Task: estimate the PBEsol on r2SCAN+rVV10 geometries result for perovskite CaTiO3 with 1 Bi for Ca and 1 K for Ca in 8 formula units (lowest arrangement found, stress-free, space group Pmm2, pseudocubic axes a ≤ b ≤ c) (remark: this method missed its lab check; functionals give different space groups).
Answer: high-frequency dielectric constant along a 6.18, optical dielectric constant along the b axis 6.00 and optical dielectric constant along the c axis 5.60

Task: estimate the PBEsol result for 2 Zr_Mg + 4 Li_Mg in 16-formula-unit rock-salt MgO (lowest arrangement found, stress-free, space group C2/m, pseudocubic axes a ≤ b ≤ c) (remark: the same calculation in PBEsol on the r2SCAN+rVV10 structure missed its lab check).
Answer: high-frequency dielectric constant along a 3.54, optical dielectric constant along the b axis 3.51 and optical dielectric constant along the c axis 3.51

Q: What does LDA give for a coherent periodic TiO₂/SnO₂ multilayer in the anatase structure with (001)-oriented layers (2 and 1 cation planes in turn, stress-free, space group I41/amd, the ideal anatase cell's axes a ≤ b) (remark: the same calculation in PBEsol on the r2SCAN+rVV10 structure missed its lab check)?
A: The high-frequency dielectric constant along a is 5.86, the optical dielectric constant along the b axis is 5.86 and the optical dielectric constant along the c axis is 5.41.

Q: What does LDA give for perovskite SrHfO3 with 1 In for Hf and 1 interstitial H in 8 formula units (lowest arrangement found, stress-free, space group P1, pseudocubic axes a ≤ b ≤ c) (remark: the same calculation in PBEsol on the r2SCAN+rVV10 structure missed its lab check)?
A: The high-frequency dielectric constant along a is 4.41, the optical dielectric constant along the b axis is 4.40 and the optical dielectric constant along the c axis is 4.35.